formula; space group; theory; shear modulus [GPa]; Young's modulus [GPa]; Poisson ratio; density [g/cm³]; hydrostatic bulk modulus [GPa]; universal anisotropy index
MgIr₂Zn₆; No. 166; DFT-r2SCAN; 65.0; 170; 0.31; 10.6; 148; 0.44
Ti₃NbIn₂C₂; No. 156; DFT-r2SCAN; 106; 257; 0.21; 6.71; 147; 0.03
Sc4NiRh2; R-3m; DFT-r2SCAN; 42.3; 112; 0.33; 5.77; 110; 0.89
TiNiIrPt; No. 47; DFT-r2SCAN; 139; 353; 0.27; 15; 257; 0.39